{"compound": "α-cristobalite SiO2(101) with 4.9 single silanols per nm²", "system": "band of the O-H stretch of hydrogen-bonded OH bonded to Si (mixed with the antisymmetric C-H stretch of CH3 bonded to N; C-H stretch of CH3 bonded to N; the lower in wavenumber of 2 such; one mode per cell) at the reacting site before the step O-Mo(NMe2)3* → O-MoH(NMe2)2* + MeN=CH2 (earlier: Mo(NMe2)4 binds at O-H and loses NMe2 as HNMe2), 1.6 nm² cell", "method": "r2SCAN+rVV10", "remark": "not checked against measurements", "infrared intensity per cell for polarization perpendicular to the surface [km/mol]": 350}